formula & space group & method & r²SCAN bandgap including SOC [eV] & experimental value \\
\hline
MgTa2(P2O7)3 & P21/c & r2SCAN + SOC & 4.05 & - \\
La4N2S3 & C2/m & r2SCAN + SOC & 1.64 & - \\
C3H6AuIN2S & P21/c & r2SCAN + SOC & 2.80 & - \\
C16H24AgKN4O12 & I4/m & r2SCAN + SOC & 2.22 & - \\
C15H9NO4 & P-1 & r2SCAN + SOC & 1.66 & - \\
calcio-olivine (Ca2SiO4) & - & r2SCAN + SOC & 4.80 & - \\
Ba(SH)I & P6_3mc & r2SCAN + SOC & 4.01 & - \\
ReI3 & P21/m & r2SCAN + SOC & 0.90 & - \\
Ag2HgF4 & Imma & r2SCAN + SOC & 0.35 & - \\
LaAg5F8 & I-4m2 & r2SCAN + SOC & 1.24 & - \\
AgInAl4Te8 & C2 & r2SCAN + SOC & 0.69 & - \\
PbCdO3 & R-3 & r2SCAN + SOC & 0.29 & - \\
Na2ScCl5 & Cmcm & r2SCAN + SOC & 3.96 & - \\
tetragonal CaTiO3 & I4/mcm & r2SCAN + SOC & 2.73 & CaTiO3 (perovskite): band gap = 3.5 eV (approximate value) \\
HgInPSe & R3m & r2SCAN + SOC & 0.19 & - \\
CsPb2F5 & I4/mmm & r2SCAN + SOC & 3.62 & - \\
MgCdS2 & R3m & r2SCAN + SOC & 2.41 & - \\
C16H16 & P21/c & r2SCAN + SOC & 2.65 & - \\
LaHBr2 & P6_3/mmc & r2SCAN + SOC & 4.19 & - \\
Pb2LaSbO6 & R-3 & r2SCAN + SOC & 3.11 & - \\
Cs2GeCl6 & Fm-3m & r2SCAN + SOC & 2.53 & - \\
K2SiAs2 & Ibam & r2SCAN + SOC & 1.34 & - \\
KTlAgCl3 & P2_1/m & r2SCAN + SOC & 2.78 & - \\
KLiSr2Cl6 & R3 & r2SCAN + SOC & 6.12 & - \\
SiTeI & C2/m & r2SCAN + SOC & 1.37 & - \\
Cs2CO3 & P6_3/mmc & r2SCAN + SOC & 3.80 & - \\
Ba4YCuW2O12 & P4/mmm & r2SCAN + SOC & 0.12 & - \\
TlTiHF6 & P1 & r2SCAN + SOC & 3.97 & - \\
Tl2Ca3Cl8 & C2/m & r2SCAN + SOC & 4.68 & - \\
BaSrInNbO6 & F-43m & r2SCAN + SOC & 4.09 & - \\
AgRhS2 & R3m & r2SCAN + SOC & 0.80 & - \\
Rb3LaAc2S6 & C2/m & r2SCAN + SOC & 3.06 & - \\